Computed values

r2SCAN gives Hf4Zr2C3N3 [Cm, monoclinic] a DOS within ~0.4 eV of EF of 0.217 states/eV per atom.

vdW-DF-cx predicts that Pb3Hg3STe5 [Pmmm, orthorhombic] (remark: doubtful) has a DOS within ~0.4 eV of EF of 0.342 states/eV per atom.

PBE predicts that Nb4C3N [P-6m2, hexagonal] has a DOS within ~0.4 eV of EF of 0.652 states/eV per atom and a configurational energy (Fmm2 ordering taken as zero) of -0.703 meV/atom.

r2SCAN predicts that RhCo [R-3m, rhombohedral] (remark: not the ground state) has a DOS within ~0.4 eV of EF of 1.004 states/eV per atom, a spin polarization P close to the Fermi level of -49.87 % and a largest atomic spin magnetic moment of 2.083 μB.